Computed values

- rhombohedral ScInO₃ [R3c]: SevenNet-l3i5 (machine-learned potential) elastic constant C44 66.21 GPa
- monoclinic K₂NaN₉ [C2/m]: DFT-PBEsol volume 18 Å³/atom
- tetragonal ZrTa₅Au₂ [P4̄m2]: DFT-PBEsol volume 18 Å³/atom
- trigonal La₃YO₆ [P3m1], neutral vacancy on the O sublattice (V_O) (site 2 of 6), calculated in a cell of 30 atoms: HSE06@PBE calculated widest gap near the Fermi level 4.075 eV, calculated gap between filled and empty levels 1.483 eV